Calculated properties

formula  symmetry  case  method  remark  formation energy [eV]
molybdenum(IV) selenide  -  neutral Mo vacancy in a sheet, 36-atom supercell, Se-rich conditions  LDA  doubtful: it includes the strain energy of another functional's geometry  4.20
rhombohedral RuCuAl4  R-3m  neutral Al vacancy (4-fold site), 24-atom supercell, referenced to the pure elements  GGA-PBE  doubtful: it includes the strain energy of another functional's geometry  2.40
diantimony tritelluride  -  neutral Te-on-Sb antisite in a sheet, 35-atom supercell, Te-rich conditions  LAK  doubtful: it includes the strain energy of another functional's geometry  1.23
tetragonal Al2Rh  P4/mmm  neutral interstitial Rh, 24-atom supercell, Al-rich conditions  MACE-MPA-0 (machine-learned potential)  -  -0.11
trigonal Ga2AlBi3  P3m1  neutral Al vacancy, 24-atom supercell, referenced to the pure elements  GGA-PBE  -  1.15
monoclinic TaMoSe4  Cm  neutral Mo vacancy, 36-atom supercell, referenced to the pure elements  SevenNet-l3i5 (machine-learned potential)  doubtful: it includes the strain energy of another functional's geometry  3.77
Ta6In5  P63/mmc  neutral In vacancy (next to 8 Ta), 44-atom cell, Ta-rich  r²SCAN  doubtful: it includes the strain energy of another functional's geometry  2.85
CoPdTe4  P2/m  neutral Pd-on-Co antisite, under -1.6% of biaxial strain in the (001) plane ({10-10} on the underlying hexagonal axes), 24-atom cell, from the pure elements  PET-OMat-S (machine-learned potential)  -  -0.27